Simulation summary

bare m-HfO$_{2}$($\bar{1}$11) surface, surface Hf atom (bonded to 6 O and H, and to Si of the adsorbate; 0.8 Å below the adsorbate-free surface's top heavy atom) beside reacted Si2H6 (split into SiH3 (on O) and SiH3 (on Hf)), adsorbate coverage of 0.76 per nm² by r2SCAN on r2SCAN+rVV10 geometries (remark: other products may be lower) → Bader charge of Hf (ground state) 2.61 e, Bader charge of Hf (with the core hole, counting its charge) 2.73 e